Calculations on the (110) surface plane of Rh3Ni (space group #139) with DFT-r2SCAN yield a surface energy of 2.47 J/m2.